Computed values

[PBEsol Born charges] OH/H-terminated Si(100)-(2×1) (one of each per dimer, all OH on the same side of the dimer row), cell's unreacted Si-H bonds (4, held in place) around the step O-H* + Hf(NEtMe)4 → O-Hf(NEtMe)3* + HNEtMe, 1.2 nm² surface cell (remark: not checked against measurements; the product may have lower forms; rough, from few k-points): total IR intensity of their stretching modes after the reaction step (electric field normal to the surface) = 46 km/mol